Simulation summary

NiO₂ [Fd3̄m], temperature: 300 by Boltzmann equation in r2SCAN+U -> mean lattice thermal conductivity in r2SCAN+U at 300 K 96.0 W/(m K), lattice thermal conductivity in its worst direction at 300 K by the Boltzmann equation in r2SCAN+U 96.03 W/(m K), ratio of the best direction's lattice thermal conductivity to the worst's at 300 K by the Boltzmann equation in r2SCAN+U 1.00, mean width of the phonons, as a share of their frequency, at 300 K by the Boltzmann equation in r2SCAN+U 0.20 %, share of the lattice thermal conductivity that is tunnelling between modes at 300 K by the Boltzmann equation in r2SCAN+U 1.00 %
CuPtO2 [Pmna], temperature: 300 by Boltzmann equation in r2SCAN+U (remark: without scattering by spins) -> mean lattice thermal conductivity in r2SCAN+U at 300 K 51.6 W/(m K), lattice thermal conductivity in its worst direction at 300 K by the Boltzmann equation in r2SCAN+U 41.61 W/(m K), ratio of the best direction's lattice thermal conductivity to the worst's at 300 K by the Boltzmann equation in r2SCAN+U 1.39
CuPdO₂ [Pmmm], temperature: 300 by Boltzmann equation in r2SCAN+U (remark: without scattering by electrons or spins) -> mean lattice thermal conductivity in r2SCAN+U at 300 K 49.6 W/(m K), lattice thermal conductivity in its worst direction at 300 K by the Boltzmann equation in r2SCAN+U 35.78 W/(m K), ratio of the best direction's lattice thermal conductivity to the worst's at 300 K by the Boltzmann equation in r2SCAN+U 1.98
VSiO₃ [R3̄], temperature: 300 by Boltzmann equation in r2SCAN+U (remark: without scattering by spins) -> mean lattice thermal conductivity in r2SCAN+U at 300 K 32.5 W/(m K), lattice thermal conductivity in its worst direction at 300 K by the Boltzmann equation in r2SCAN+U 31.38 W/(m K), ratio of the best direction's lattice thermal conductivity to the worst's at 300 K by the Boltzmann equation in r2SCAN+U 1.05
Ni₂Ge₃O₈ [R3̄m], temperature: 300 by Boltzmann equation in r2SCAN+U (remark: without scattering by spins) -> mean lattice thermal conductivity in r2SCAN+U at 300 K 14.6 W/(m K), lattice thermal conductivity in its worst direction at 300 K by the Boltzmann equation in r2SCAN+U 7.97 W/(m K), ratio of the best direction's lattice thermal conductivity to the worst's at 300 K by the Boltzmann equation in r2SCAN+U 2.24
InMo(BO₃)₂ [R3̄], temperature: 300 by Boltzmann equation in r2SCAN+U (remark: without scattering by spins) -> mean lattice thermal conductivity in r2SCAN+U at 300 K 20.6 W/(m K), lattice thermal conductivity in its worst direction at 300 K by the Boltzmann equation in r2SCAN+U 18.23 W/(m K), ratio of the best direction's lattice thermal conductivity to the worst's at 300 K by the Boltzmann equation in r2SCAN+U 1.19
PtHfTiO6 [P312], temperature: 300 by Boltzmann equation in r2SCAN+U -> mean lattice thermal conductivity in r2SCAN+U at 300 K 11.5 W/(m K), lattice thermal conductivity in its worst direction at 300 K by the Boltzmann equation in r2SCAN+U 11.37 W/(m K), ratio of the best direction's lattice thermal conductivity to the worst's at 300 K by the Boltzmann equation in r2SCAN+U 1.05, mean width of the phonons, as a share of their frequency, at 300 K by the Boltzmann equation in r2SCAN+U 1.33 %, share of the lattice thermal conductivity that is tunnelling between modes at 300 K by the Boltzmann equation in r2SCAN+U 2.09 %
Cu2InMoO4 [R-3m], temperature: 300 by Boltzmann equation in r2SCAN+U (remark: without scattering by spins) -> mean lattice thermal conductivity in r2SCAN+U at 300 K 25.0 W/(m K), lattice thermal conductivity in its worst direction at 300 K by the Boltzmann equation in r2SCAN+U 22.63 W/(m K), ratio of the best direction's lattice thermal conductivity to the worst's at 300 K by the Boltzmann equation in r2SCAN+U 1.32
K₄Cu₂O₃ [P1̄], temperature: 300 by Boltzmann equation in r2SCAN+U -> mean lattice thermal conductivity in r2SCAN+U at 300 K 0.93 W/(m K), lattice thermal conductivity in its worst direction at 300 K by the Boltzmann equation in r2SCAN+U 0.69 W/(m K), ratio of the best direction's lattice thermal conductivity to the worst's at 300 K by the Boltzmann equation in r2SCAN+U 1.86, mean width of the phonons, as a share of their frequency, at 300 K by the Boltzmann equation in r2SCAN+U 5.68 %, share of the lattice thermal conductivity that is tunnelling between modes at 300 K by the Boltzmann equation in r2SCAN+U 38.63 %
La₂VO₅ [Pnma], temperature: 300 by Boltzmann equation in r2SCAN+U (remark: without scattering by spins) -> mean lattice thermal conductivity in r2SCAN+U at 300 K 2.75 W/(m K), lattice thermal conductivity in its worst direction at 300 K by the Boltzmann equation in r2SCAN+U 2.21 W/(m K), ratio of the best direction's lattice thermal conductivity to the worst's at 300 K by the Boltzmann equation in r2SCAN+U 1.56
Tm₉Cr₃Sb₄O₂₈ [P2], temperature: 300 by Boltzmann equation in r2SCAN+U (remark: without scattering by spins) -> mean lattice thermal conductivity in r2SCAN+U at 300 K 1.58 W/(m K), lattice thermal conductivity in its worst direction at 300 K by the Boltzmann equation in r2SCAN+U 1.27 W/(m K), ratio of the best direction's lattice thermal conductivity to the worst's at 300 K by the Boltzmann equation in r2SCAN+U 1.52
Rb₃CuO₃ [P2₁/c], temperature: 300 by Boltzmann equation in r2SCAN+U -> mean lattice thermal conductivity in r2SCAN+U at 300 K 0.85 W/(m K), lattice thermal conductivity in its worst direction at 300 K by the Boltzmann equation in r2SCAN+U 0.62 W/(m K), ratio of the best direction's lattice thermal conductivity to the worst's at 300 K by the Boltzmann equation in r2SCAN+U 1.63, mean width of the phonons, as a share of their frequency, at 300 K by the Boltzmann equation in r2SCAN+U 5.10 %, share of the lattice thermal conductivity that is tunnelling between modes at 300 K by the Boltzmann equation in r2SCAN+U 35.00 %